a free-standing (-111) film of 6 cation layers cut from monoclinic (P21/c) ZrO2, bare, doped with 1 Ta for Zr and 1 N for O per 44 Å² cell, dopants in the middle layers by LDA on r2SCAN+rVV10 geometries (remark: not checked against measurements) => E$_{sol}$ relative to monoclinic TaON (taken up) and monoclinic ZrO$_{2}$ (given off) 0.554 eV per Ta, magnitude of the dopant-induced change in the vacuum potential step across the slab 0.10 eV